Computed values

## hydroxylated hexagonal La₂O₃(0001) (10.0 OH/nm²), surface O atom (bonded to H and 3 La; 0.3 Å below the adsorbate-free surface's top heavy atom) beside the adsorbed product of the step O-H* + TaCl5 → O-TaCl4* + HCl, at a coverage of 0.83/nm²
r2SCAN on r2SCAN+rVV10 geometries results
remark: one of several forms of this termination; the surface is metastable, as it has a lower form; the product may have lower forms
Bader effective charge of oxygen in the ground state: -1.36 e

## α-cristobalite SiO2(101) with 4.9 single silanols per nm², gain peak (mostly the umbrella of CH3 bonded to Ga) in the infrared difference spectrum (after less before, reacting groups only, field normal to the surface, 20 cm-1 line width) of the step Hf-O-H* + GaMe3 → Hf-O-GaMe2* + CH4 (earlier: HfCl4 binds at O-H and loses Cl as HCl, then H2O replaces the grafted group's Cl with OH, releasing HCl (three times)), 1.6 nm² cell
r2SCAN+rVV10 results
remark: not checked against measurements; the product may have lower forms
IR band strength gained per cell, quoted for a single line with the same peak height: 7.9 km/mol

## zinc- and hafnium-codoped wurtzite AlN, with 16.7% and 16.7% of cation sites occupied, respectively, (0001)-oriented film at -1% epitaxial strain, biaxial, one Al₃₂Zn₈Hf₈N₄₈ special quasirandom structure, uniform switching through the hexagonal layered (h-BN-type) phase
r2SCAN+rVV10 results
remark: this method missed its lab check; real films switch at far lower fields
E_c,int from the path's maximum slope, forward direction: 32.1 MV/cm
intrinsic coercive field from max. dE/dP along the path, backward switching: 32.1 MV/cm

## B1 MgO in which 2 Mg atoms are replaced by Sc and 2 O atoms by N, in 16 formula units, lowest arrangement found, stress-free, space group Fmmm, pseudocubic axes a ≤ b ≤ c
r2SCAN+rVV10 results
remark: this method missed its lab check
frequency of the a-polarised soft phonon: 387 1/cm
soft-mode wavenumber along b: 344 1/cm
frequency of the c-polarised soft phonon: 344 1/cm
ratio of the soft-mode dielectric strength to the ionic permittivity along a: 0.66
ratio of the soft-mode dielectric strength to the ionic permittivity along b: 0.15
fraction of the c-axis ionic permittivity due to the soft mode: 0.15